Relaxed structures from a DFT study of the ligand transfer F* + Ga(NMe2)3 → NMe2* + GaF(NMe2)2, which hands NMe2 to a top In atom (originally bonded to 6 F) on InF3(01-12)

They can include metastable forms and reference structures, such as a clean host or a free molecule. Learned potentials proposed many of the starting structures, and made any amorphous part.

A slab (C6F72GaH18In24N3), relaxed in r2SCAN+rVV10 with the first 24 atoms held:
124
Lattice="11.4597 0 0 5.7299 10.2496 0 0 0 27.5" pbc="T T F"
F 4.925 1.24 6.003
F 10.655 1.24 6.003
F 7.801 6.435 6
F 13.531 6.436 6
F 10.554 8.828 6.565
F 16.284 8.828 6.565
F 7.689 9.105 6.56
F 13.419 9.105 6.56
F 5.389 3.709 6.727
F 11.118 3.709 6.727
F 2.524 3.971 6.723
F 8.254 3.971 6.723
In 0.406 0.037 7.272
In 6.136 0.037 7.272
F 1.966 1.437 7.312
F 7.696 1.437 7.312
In 3.796 2.465 7.317
In 9.526 2.465 7.317
In 6.662 5.218 7.319
In 12.392 5.218 7.319
F 4.825 6.239 7.313
F 10.555 6.239 7.314
In 9 7.645 7.278
In 14.73 7.645 7.277
F 4.715 0.987 8.475
F 10.462 0.997 8.483
F 7.577 6.702 8.47
F 13.283 6.715 8.467
F 15.355 8.38 9.122
F 6.761 9.565 9.128
F 12.496 9.567 9.111
F 3.708 3.376 9.177
F 9.498 3.361 9.195
F 6.607 4.328 9.193
F 12.346 4.286 9.183
F 9.631 8.322 9.153
F 2.984 0.902 10.512
F 5.851 6.806 10.517
F 8.755 0.879 10.629
F 5.992 1.781 10.602
F 14.553 5.917 10.595
F 11.581 6.732 10.592
F 11.681 1.744 10.74
F 8.803 5.915 10.687
In 4.116 2.552 11.045
In 6.937 0.004 11.076
In 9.83 2.592 11.111
In 6.924 5.135 11.107
In 12.727 5.075 11.072
In 9.819 7.645 11.148
In 15.523 7.676 11.094
In 6.965 10.231 11.104
F 13.649 8.468 11.456
F 8.038 3.476 11.604
F 5.086 4.299 11.563
F 8.009 8.523 11.611
F 10.855 9.38 11.57
F 16.628 9.353 11.605
F 2.34 3.412 11.712
F 10.933 4.248 11.71
F 4.409 1.702 12.911
F 7.043 0.641 13.048
F 13.064 5.792 12.993
F 7.155 5.999 13.003
F 4.426 6.895 12.998
F 1.574 0.597 13.068
F 9.918 1.967 13.084
F 10.048 7.026 13.135
F 6.455 3.507 13.662
F 14.855 9.232 13.683
F 12.138 3.235 14.291
F 3.763 4.17 14.412
F 12.094 8.431 14.642
In 5.003 2.493 14.731
F 8.991 4.222 14.732
In 13.314 4.861 14.82
F 6.28 8.658 14.834
F 9.132 9.195 14.777
In 7.105 5.104 14.87
In 4.384 7.82 14.861
In 13.332 10.045 14.867
In 10.254 2.621 15.028
In 1.755 0.156 15.07
In 10.263 7.448 15.157
F 11.212 0.796 15.263
F 3.169 1.74 15.321
F 11.457 5.691 15.307
F 8.463 1.567 15.437
F 14.277 6.562 15.483
F 5.888 0.812 15.567
F 5.541 6.264 15.608
F 8.372 6.554 15.635
F 6.109 3.688 16.124
F 14.737 9.088 16.184
F 13.335 3.751 16.652
F 10.495 7.876 17.065
N 10.66 2.835 17.197
N 1.671 0.522 17.258
H 11.09 4.924 17.313
H 5.54 9.74 17.318
H 9.801 0.906 17.513
H 9.385 4.508 17.504
H 3.68 1.154 17.563
H 6.967 8.73 17.62
H 9.195 9.644 17.555
Ga 12.523 2.368 17.676
C 10.406 4.197 17.739
C 6.513 9.709 17.803
C 3.022 0.344 17.868
C 9.763 1.906 17.936
H 8.731 2.258 17.878
H 10.526 4.186 18.826
H 13.373 4.868 18.803
H 6.378 9.815 18.883
H 2.943 0.348 18.958
H 10.055 1.876 18.993
N 12.936 2.893 19.381
C 13.385 4.234 19.689
H 2.953 4.234 20.082
H 1.095 1.043 20.309
C 1.498 2.031 20.537
H 12.744 4.704 20.45
H 2.515 1.892 20.938
H 12.347 2.448 21.353

A slab (C6F72GaH18In24N3), relaxed in r2SCAN+rVV10 with the first 24 atoms held:
124
Lattice="11.4597 0 0 5.7299 10.2496 0 0 0 27.5" pbc="T T F"
F 4.925 1.24 6.003
F 10.655 1.24 6.003
F 7.801 6.435 6
F 13.531 6.436 6
F 10.554 8.828 6.565
F 16.284 8.828 6.565
F 7.689 9.105 6.56
F 13.419 9.105 6.56
F 5.389 3.709 6.727
F 11.118 3.709 6.727
F 2.524 3.971 6.723
F 8.254 3.971 6.723
In 0.406 0.037 7.272
In 6.136 0.037 7.272
F 1.966 1.437 7.312
F 7.696 1.437 7.312
In 3.796 2.465 7.317
In 9.526 2.465 7.317
In 6.662 5.218 7.319
In 12.392 5.218 7.319
F 4.825 6.239 7.313
F 10.555 6.239 7.314
In 9 7.645 7.278
In 14.73 7.645 7.277
F 4.713 0.986 8.476
F 10.462 0.997 8.483
F 7.575 6.703 8.47
F 13.284 6.714 8.467
F 15.354 8.378 9.124
F 6.76 9.568 9.129
F 12.495 9.563 9.109
F 3.705 3.38 9.173
F 9.496 3.362 9.194
F 6.606 4.328 9.193
F 12.343 4.289 9.184
F 9.631 8.318 9.155
F 2.98 0.901 10.516
F 5.848 6.805 10.52
F 8.752 0.879 10.625
F 5.993 1.783 10.593
F 14.549 5.917 10.603
F 11.58 6.731 10.598
F 11.682 1.745 10.738
F 8.802 5.914 10.687
In 4.116 2.553 11.038
In 6.933 0.004 11.072
In 9.829 2.59 11.108
In 6.923 5.135 11.108
In 12.723 5.072 11.077
In 15.52 7.676 11.098
In 6.962 10.231 11.108
In 9.817 7.643 11.152
F 13.647 8.47 11.457
F 8.038 3.475 11.605
F 5.084 4.3 11.561
F 8.006 8.521 11.61
F 10.852 9.38 11.568
F 16.622 9.356 11.603
F 2.339 3.409 11.71
F 10.928 4.247 11.711
F 4.415 1.701 12.898
F 7.037 0.641 13.042
F 13.054 5.785 13.002
F 7.156 6.001 13.003
F 4.425 6.903 13.006
F 1.547 0.58 13.081
F 9.924 1.966 13.08
F 10.044 7.023 13.14
F 6.451 3.514 13.659
F 14.849 9.234 13.687
F 12.128 3.239 14.306
F 3.757 4.182 14.415
F 12.081 8.43 14.643
In 4.993 2.498 14.718
F 8.984 4.222 14.748
In 13.305 4.866 14.835
F 9.119 9.193 14.77
In 7.095 5.107 14.871
In 15.831 7.823 14.872
F 6.265 8.657 14.888
In 13.317 10.044 14.862
In 10.247 2.62 15.027
In 1.745 0.155 15.088
In 10.25 7.451 15.164
F 11.195 0.799 15.285
F 3.153 1.753 15.28
F 11.447 5.692 15.329
F 8.444 1.579 15.402
F 14.262 6.573 15.492
F 5.876 0.818 15.561
F 5.523 6.254 15.605
F 8.36 6.551 15.641
F 6.1 3.681 16.122
F 14.716 9.1 16.188
F 13.331 3.753 16.661
F 10.472 7.887 17.071
N 1.687 0.577 17.248
N 10.617 2.833 17.226
H 9.358 4.537 17.425
H 11.082 4.913 17.379
H 5.556 9.807 17.422
H 9.728 0.908 17.474
H 3.721 1.166 17.452
H 9.174 9.679 17.646
Ga 12.479 2.4 17.695
C 10.348 4.202 17.747
H 8.643 2.266 17.769
H 6.982 8.837 17.834
C 3.04 0.424 17.859
C 9.665 1.905 17.9
C 6.53 9.83 17.905
H 3.472 3.365 18.702
H 10.369 4.199 18.84
H 2.967 0.564 18.941
H 9.873 1.858 18.973
H 6.408 10.068 18.969
N 1.569 2.788 19.408
C 2.833 3.479 19.579
H 2.701 4.559 19.747
H 11.238 2.399 20.444
H 3.378 3.076 20.445
C 12.164 2.965 20.55
H 11.896 4.02 20.732
H 12.658 2.602 21.463
